At the r2SCAN level, SrZn2F6 [C2/m] (-1.2% biaxial strain in the (001) plane) shows a volume of 14 A^3/atom.
At the r2SCAN level, Rb4OBrI [I4mm] (on the lattice of K4OBrI) shows a lowest ω_opt(Γ) (< 0 if imaginary) of 35.08 1/cm.
At the PBEsol level, MgZn2S3 [P-3m1] (remark: without LO-TO splitting) shows a highest phonon wavenumber at q = 0 (without LO–TO splitting) of 345 1/cm.
According to SCAN, Li2ZnSi [F-43m] has a formation energy per atom of -0.3 eV atom⁻¹.
At the PET-MAD-S 1.6 (machine-learned potential) level, BiTe3 [P4/mmm] (remark: without LO-TO splitting) shows a highest phonon wavenumber at q = 0 (without LO–TO splitting) of 119 1/cm.
According to LDA, bct elemental silicon [I4/mmm] (+1.5% axial strain in the [001] direction) has a strain energy of 2.414 meV/atom and an applied uniaxial stress (σ > 0 for tension) of 2.448 GPa.
At the PET-OMAD-S (machine-learned potential) level, MgCdZn2TeSe3 [Cm] shows a formation energy per atom of -0.7 eV atom⁻¹.
At the PET-OMAD-S+D3(BJ) (machine-learned potential) level, ordered Mg0.25Cd0.25Zn0.5S [I-42m] (+1.5% axial strain in the [110] direction) shows a volume of 21 A^3/atom.